DFT results

| compound | system | functional | remark | result |
|---|---|---|---|---|
| amorphous SiO₂ with a surface OH concentration of 4.1 × 10¹⁴ cm⁻² | etch step (*O)3Si(OH) + HF(g) → (*O)2SiF(OH) + *OH (HF breaking the Si-O back bond, with a neighbouring group of the surface as the proton's relay), Si site with initial Si–O bond lengths of 1.60, 1.63, 1.64 and 1.64 Å, cell area 1.45 nm² | r²SCAN+rVV10 | one patch of a glass that a learned potential made; one site of one small amorphous model; the surface is metastable, as it has a lower form | length of the new Si-F bond in the product 1.57 Å; length of the new O-H bond in the product (shorter of two) 0.96 Å; length of the new O-H bond in the product (longer of two) 0.97 Å |
| F-terminated Si(100)-(2×1), one F per dimer atom | etch step (*Ge)(*Si)(*SiF)SiF + F(g) → Si-F-Si, with the radical bridging the two atoms whose bond has parted (F• breaking the Si-Si dimer bond; Ge in place of one of the site's Si neighbours), lateral cell area of 1.18 nm² | r²SCAN+rVV10 | its electronic state is in doubt | length of the new Si-F bond in the product 1.81 Å |
| Si0.5Ge0.5(100), with OH on each dimer's Si and H on its Ge, on alternate sides of the row | etch step (*GeH)(*Si)2Si(OH) + HF(g) + HF(g) → (*Si)2SiF(OH) + *GeH2 + HF(g) (HF breaking the Si-Ge dimer bond, with a second HF as the proton's relay), at the Si that starts bonded to O at 1.66, Si at 2.35, Si at 2.36 and Ge at 2.47 Å, whose 2.47 Å bond breaks, 1.22 nm² cell | r²SCAN+rVV10 | one random arrangement of the alloy | length of the new Si-F bond in the product 1.61 Å; length of the new Ge-H bond in the product 1.53 Å |